[PET-MAD-S 1.6 (machine-learned potential)] rock-salt SnTe (space group Fm-3m), +0.8% strain applied along the [110] axis: strain energy = 0.246 meV per atom, uniaxial stress (+ tensile, − compressive) = 0.294 GPa
[WC] LaLuO3 (space group P3m1), +1% (0001) biaxial strain: strain energy = 2.252 meV per atom, direction-averaged in-plane stress σ_ip (positive for tension) = 2.619 GPa
[PBE] antifluorite Rb2S, -3% (001) biaxial strain: strain energy = 9.661 meV per atom, direction-averaged in-plane stress σ_ip (positive for tension) = -1.062 GPa
[PBEsol] Sn4As3 (space group R-3m), +2.4% strain applied along the [1-100] axis: strain energy = 3.090 meV per atom, uniaxial stress (+ tensile, − compressive) = 1.666 GPa
[r2SCAN+rVV10] Pb2ZrTiO6 (space group P4mm), ε_biax = +2.4% in the (001) plane, all other strains zero: strain energy = 15.62 meV per atom, direction-averaged in-plane stress σ_ip (positive for tension) = 7.264 GPa
[GFN1-xTB (tight binding)] BN (space group P-6m2), +0.5% strain applied along the [11-20] axis: strain energy = 0.550 meV per atom, uniaxial stress (+ tensile, − compressive) = 3.807 GPa
[Stillinger-Weber (force field)] CdZn2HgSe2Te2 (space group Cmm2), +2.25% shear deformation between [010] and [100]: strain energy = 0.857 meV per atom, stress in shear = 0.436 GPa
[PET-OMAD-S (machine-learned potential)] ZrNb3C4 (space group R-3m), +3% biaxial strain in the (0001) plane, other dimensions held: strain energy = 35.96 meV per atom, direction-averaged in-plane stress σ_ip (positive for tension) = 15.94 GPa